Simulation summary

r2SCAN meta-GGA predicts that an O atom (bonded to 1 In, 2 Ga and 1 Zn; 3.87 Å from the defect) at an O vacancy holding one H (charge -1; as H on metal; the missing O was bonded to 3 Ga; nearest metals Ga at 1.4 Å, Zn at 2.0 Å, Ga at 2.3 Å, Zn at 3.0 Å and Ga at 3.2 Å) in amorphous mixed oxide of indium, gallium and zinc in the atomic proportions 1:2:1 (remark: such values missed their lab check; a learned potential made the glass; metals trap two of the electrons, and in HSE06 such forms are almost never as stable as charge +1) has a NQCC C_Q for ¹⁷O of 2.61 MHz and an asymmetry parameter of the nuclear quadrupole interaction of 0.87.

harmonic transition-state theory on rev-vdW-DF2 gives *SiH3Cl → *SiH3 + *Cl on the Ni/Si-terminated NiSi(111) facet (remark: this method missed its lab check on barriers; a lower path, on which other bonds change too, may exist) a log₁₀ of the forward rate constant k_f (s⁻¹) at 200 °C of 6.8, a log₁₀ of the forward rate constant k_f (s⁻¹) at 300 °C of 7.7, a log₁₀ of the forward rate constant k_f (s⁻¹) at 400 °C of 8.3, a log10 of the reverse rate constant in s⁻¹ at 300 °C, per site at unit coverages of -3.4 and a base-10 logarithm of the reactive sticking coefficient at 300 °C of -4.4.

rev-vdW-DF2 predicts that O–Si bond cleavage in adsorbed SiO, leaving O* and Si*, on θ-CuAl2(001) with Al termination (remark: this method missed its lab check) has an activation energy from the adsorbed reactant of 0.48 eV and an energy of the activated complex relative to the reactant in the gas phase of -2.16 eV.

CCSD(T)//ωB97X-D3(BJ) gives the dissociation of an isolated RuBr2(CO)2 molecule into RuBr(CO)2 and Br⁻ upon capture of a free electron (remark: not checked against measurements) a 0 K thermochemical limit for the reaction of -0.81 eV.

DFT (PBEsol) predicts that Cu_2 cluster adsorbed on Ta(110) (lowest form found, unreacted with the surface) (remark: the same calculation in r2SCAN+rVV10 missed its lab check) has an energy per atom to break the cluster up completely into isolated adatoms on the surface of 0.07 eV, a single-atom removal energy, referenced to an isolated adatom on the surface of 0.13 eV, a formation energy per metal atom (reference: bulk metal) of 0.02 eV and an energy released per atom on forming the adsorbed cluster from free gas-phase atoms (positive if exothermic) of 4.06 eV.

DD-RSH-CAM gives an interstitial iron atom (Fe_i) in alpha-trisilicon tetranitride (remark: a lower state may be missing; this method missed its lab check) a most positive stable charge state of 2 e and a lowest stable charge state of -3 e.

optB88-vdW//rev-vdW-DF2 predicts that dissociation of adsorbed AlBrCl3 into adsorbed AlBrCl2 and an adsorbed Cl atom on Al-terminated γ-TiAl(110) (remark: this method puts whole depositions too far uphill) has a ΔE_rxn (species adsorbed separately) of -0.28 eV.

ωB97M-V//r2SCAN+rVV10 predicts that W(CO)6 adsorbed on a-SiO2 (4.1 OH/nm²) (1.45 nm² cell) (remark: not checked against measurements; one patch of a glass that a learned potential made; the slab has a lower form) has a molecular adsorption energy (negative if bound) of -0.79 eV.

r2SCAN+rVV10 gives the reaction O-H* + TiCl4 → O-TiCl3* + HCl on Cu2O(100) model of the Cu native oxide, with 5.6 bridging OH sites per nm² (1.43 nm² cell) (remark: not checked against measurements; other bonds change too) a reaction energy before product desorption, relative to the separated reactants of -1.52 eV, a reaction energy from the separated reactants to the separated products of -0.84 eV and a byproduct desorption energy, E_des of 0.68 eV.

r2SCAN+rVV10 gives a single Mo atom adsorbed on Ru(0001) with 1/4 of the top-layer Ru atoms replaced by Mo (remark: the added element's arrangement is assumed) a shortest distance to an Ru atom at the transition state of the lowest-barrier hop of 2.24 Å, a height above the topmost atom of the clean surface at the saddle point of the lowest-barrier hop of 1.80 Å, a q_Bader(TS), lowest-barrier hop of 0.32 e and an abs(m_s) of the adatom from Hirshfeld partitioning, saddle point of the lowest-barrier hop of 0.00 μB.

DFT (PBEsol) predicts that polar Pca2₁ HfO2 containing Mg on 3.12% of cation sites together with compensating O-site vacancies on 1.56% of O sites ((001) film at +1% biaxial strain, one quasi-random Hf31MgO63 cell, single domain, axis 1 the long one and 3 along the polarization as counted from fluorite) (remark: not checked against measurements) has a C11 of 325 GPa, a C22 of 373 GPa, a C33 of 367 GPa, a C23 of 118 GPa, a C13 of 97 GPa and a C12 of 116 GPa.

r2SCAN + defect scattering theory predicts that off-center Ar on Ti's site in TiSi2 (Fddd) (with a the shortest axis and c the longest) (remark: not checked against measurements; a host atom left its site as it relaxed) has a direction-averaged residual resistivity per atomic percent in the dilute limit of 39.8 μΩ cm per at.%, an a-axis residual resistivity per atomic percent in the dilute limit of 35.4 μΩ cm per at.%, a specific residual resistivity along the b axis (dilute limit) of 40.8 μΩ cm per at.% and a residual resistivity increase per at.% of defects along [001], dilute limit of 43.2 μΩ cm per at.%.